Al(C2H5)2* + ScBr3* → Al(C2H5)2Br* + ScBr2* on Al3Sc(111) (Al/Sc termination) by rev-vdW-DF2 (remark: this method puts whole depositions too far uphill) => reaction energy E_rxn, non-interacting separate adsorbates 0.81 eV
MoO2(C2H5)Cl* dissociation to MoO2(C2H4)Cl* + H* at the (110) surface of molybdenum by RPBE//rev-vdW-DF2 (remark: this method puts whole depositions too far uphill) => reaction energy E_rxn, non-interacting separate adsorbates -0.42 eV
CHNC(CH3)NC* dissociation to CNC(CH3)NC* + H* at the (111) surface of rhodium by RPBE//rev-vdW-DF2 (remark: not checked against measurements) => reaction energy E_rxn, non-interacting separate adsorbates -0.45 eV
Al–acac bond cleavage (Al(acac)* → Al* + acac*) on the Ru(10-15) facet, acac: acetylacetonate by optB88-vdW//rev-vdW-DF2 (remark: this method puts whole depositions too far uphill) => reaction energy E_rxn, non-interacting separate adsorbates 0.42 eV
clean (111) surface of copper, reaction HfCp(NMe2)3 → C11H22HfN3* + H* (by C-H scission; HfCp(NMe2)3 = (cyclopentadienyl)tris(dimethylamido)hafnium) at a full inhibitor layer of 3-hexyne (bound by hexyne → C6H9* + ½ H2; 2.7 per nm²), less one molecule per cell,, 1.48 nm² of surface per supercell by optB88-vdW//r2SCAN+rVV10 (remark: not checked against measurements; the inhibitors move aside, over an unknown barrier) => ΔE_rxn (separated reactants → adsorbed products) -0.19 eV
a-Al2O3 (7.2 OH/nm²), reaction MoOF4 → MoOF3* + F* at a full inhibitor layer of acetylacetone (enol) (bound by Hacac + OH* → C5H7O2* + H2O; 3.6 per nm²), less one molecule per cell,, 1.11 nm² of surface per supercell by HSE06-D3(BJ)//r2SCAN+rVV10 (remark: not checked against measurements; in the adsorbed product the ligand only bridges to the surface; one patch of a glass that a learned potential made; the slab has a lower form) => ΔE_rxn (separated reactants → adsorbed products) -1.54 eV
vitreous Zr2Al2O7, reaction Al-O + H2O → Al-OH + H-O of one molecule with one Al-O bond, at a representative 2.08 Å Al–O bond, attacked Al coordinated by 5 O, leaving O by 2 Al and 2 Zr at 91°, 94° and 109° to the bond by r2SCAN on r2SCAN+rVV10 geometries (remark: the same calculation in r2SCAN+rVV10 missed its lab check on reaction energies; a learned potential made the glass; other bonds change too; the search is unsure in glasses with a metal) => energy change on reaction, starting from the free gas and the gas-free glass (negative when favoured) 0.89 eV
Ta(NH)Cl5* isomerization to Ta(HCl)NCl4* on ε-TaN(10-11) (N termination) by RPBE//rev-vdW-DF2 (remark: this method puts whole depositions too far uphill) => reaction energy E_rxn, non-interacting separate adsorbates 0.64 eV
a-Ta2O5 (4.7 OH/nm²), reaction O-H* + HfCp(OMe)3 → O-Hf(C5H5)(OMe)2* + MeOH (HfCp(OMe)3 = (cyclopentadienyl)trimethoxohafnium), 1.27 nm² of surface per supercell by r2SCAN+rVV10 (remark: not checked against measurements; one patch of a glass that a learned potential made; the slab has a lower form) => ΔE_rxn (separated reactants → adsorbed products) -2.13 eV, reaction energy between isolated reactants and isolated products -0.97 eV, E_des of the gaseous product 1.15 eV
pristine TiN(100), reaction Mo(cht)(CO)3 → C10H7MoO3* + H* (by C-H scission, on the surface's metal atoms; Mo(cht)(CO)3 = tricarbonyl(cycloheptatriene)molybdenum), 1.16 nm² of surface per supercell by optB88-vdW//r2SCAN+rVV10 (remark: not checked against measurements) => ΔE_rxn (separated reactants → adsorbed products) -0.90 eV
amorphous Si3N4, surface groups: 4.3 NH2/nm² + 4.3 NH/nm², reaction N-H* + Ru(EtCp)2 → N-Ru(EtCp)* + EtCpH (Ru(EtCp)2 = bis(ethylcyclopentadienyl)ruthenium) at a full inhibitor layer of HCOOH (bound by HCOOH + NH2* → CHO2* + NH3; 4.3 per nm²), less one molecule per cell,, 1.16 nm² of surface per supercell by HSE06-D3(BJ)//r2SCAN+rVV10 (remark: not checked against measurements; its edge-sharing tetrahedra may be unusually reactive; one patch of a glass that a learned potential made; the separated products may be too high; the slab has a lower form) => reaction energy between isolated reactants and isolated products 2.32 eV
the reaction Ti(C2H5)(CH3)Cl2* → Ti(CH3)Cl2* + C2H5* on Al-terminated Al3Ti(110) by RPBE//rev-vdW-DF2 (remark: this method puts whole depositions too far uphill) => reaction energy E_rxn, non-interacting separate adsorbates -0.03 eV